DFT-HSE06 run on monoclinic V4W5 (C2/m), (001)-oriented surface, film thickness 6.5 Å finished: computed band gap = 0.00 eV
DFT-PBEsol run on IrCo8 (I4/mmm) finished: computed band gap = 0.00 eV
DFT-HSE06 run on orthorhombic RbLiO (Pnma), (110)-oriented surface, film thickness 9.2 Å finished: computed band gap = 1.94 eV
DFT-PBEsol run on tetragonal Ir8Pt (I4/mmm), (101)-oriented surface, film thickness 13.9 Å finished: computed band gap = 0.00 eV
DD-r2SCANH run on tetragonal KCuH2 (I-42d) finished: computed band gap = 3.92 eV
DFT-HSE06 run on rhombohedral ditin trioxide (Sn2O3) (R-3) finished: computed band gap = 3.21 eV
MVS run on monoclinic ordered Zr0.75Ti0.25Se0.5Te1.5 (P2/m), ultrathin sheet, 1-layer slab finished: computed band gap = 0.00 eV
DFT-r2SCAN run on tetragonal Zr2MoSi2 (P4/mbm) finished: computed band gap = 0.00 eV
DFT-HSE06 run on monoclinic Y4CoIrPd (P2/m) finished: computed band gap = 0.00 eV
rSCAN run on rhombohedral BiSbSeTe2 (R3m), ultrathin sheet, 2L finished: computed band gap = 0.82 eV
optB88-vdW run on Zr4Pd3PtGe4 (Pm) finished: computed band gap = 0.00 eV
DFT-r2SCAN run on orthorhombic ordered RhAl1.5In1.5 (Pmc21) finished: computed band gap = 0.00 eV